[PET-OMAD-S+D3(BJ) (machine-learned potential)] trigonal MoSe₃TeW (P3m1, No. 156), (0001) biaxial strain, ε = -2.4%: strain energy = 16.51 meV atom⁻¹, average in-plane stress (tensile positive) = -5.765 GPa
[HSE06@PBE] trigonal AlGa₃N₄ (P3m1, No. 156), +2% [0001] uniaxial strain: calculated energy gap = 3.18 eV [experiment: Al0.25Ga0.75N (alloy): optical gap = 4.2 eV (film, nanostructure, 10 K, approximate absorption edge, waveguide layer in GaN quantum dot heterostructure, photoluminescence excitation)]
[LDA] TaRuS4 (P21/c), at 10 GPa: calculated energy gap = 0.00 eV
[GW (G0W0 from PBE)] orthorhombic AlAuF₄ (Cmmm, No. 65): calculated smallest direct gap = 3.220 eV